AlCuAgPt in Pmmm; LDA; volume 13.9 Å³/atom